First-principles data

crystal & symmetry & experiment & method & enthalpy of formation [eV atom⁻¹] \\
\hline
VAl2 & I41/amd & - & DFT-r2SCAN & -0.2 \\
Ba5Ge2Br2 & Cmce & - & r2SCAN+rVV10 & -1.3 \\
Ba2PtCmO6 & Fm-3m & - & DFT-r2SCAN & -2.4 \\
TlTbTe2 & R-3m & - & r2SCAN+rVV10 & -1.2 \\
Li3AmTe3 & R-3 & - & r2SCAN+rVV10 & -1.2 \\
Fr3Ca2H7 & I4/mmm & - & DFT-r2SCAN & -0.4 \\
PbLu2F8 & C2/m & - & DFT-r2SCAN & -3.9 \\
BiPdSbO6 & P-31c & - & DFT-r2SCAN & -1.2 \\
Sc5Ge2Bi2 & Cmce & - & DFT-r2SCAN & -0.9 \\
V5Si2P & I4/mcm & - & DFT-r2SCAN & -0.7 \\
NiPt5Ga2 & Pbam & - & DFT-r2SCAN & -0.5 \\
Na2Li2PaSe4 & C2/m & - & DFT-r2SCAN & -1.5 \\
Ca4Mg3Zn & P4/mmm & - & DFT-r2SCAN & -0.1 \\
Na3LiU3Se8 & R-3m & - & r2SCAN+rVV10 & -1.5 \\
Li3Nb6O11 & P-3m1 & - & DFT-r2SCAN & -2.5 \\
V5W4Mo & P4/mmm & - & DFT-r2SCAN & -0.1 \\
CoRh2Ir2 & Immm & - & DFT-r2SCAN & 0.0 \\
FeRhPdCu & F-43m & - & DFT-r2SCAN & -0.1 \\
Hf8AgZn3 & P4/mmm & - & DFT-r2SCAN & -0.2 \\
MgGa3 & Pmm2 & - & DFT-r2SCAN & 0.0 \\
Mn4SbAs3 & P-6m2 & - & DFT-r2SCAN & -0.4 \\
PbO2 & I41/amd & PbO2 (plattnerite, P42/mnm): formation enthalpy = -277.4 kJ/mol (298.15 K) & DFT-r2SCAN & -0.9 \\
Y3RhAu & P21/c & - & DFT-r2SCAN & -0.8 \\
Cu4Au3Zn4 & Immm & - & DFT-r2SCAN & -0.1 \\